According to PBEsol, with faces that a learned potential relaxed and DFT didn't, Sc2PdSn in Fm-3m, No. 225 has a formation energy of a 5 nm nanoparticle from MLIP-relaxed slabs (no DFT relaxation) of -0.575 eV atom⁻¹.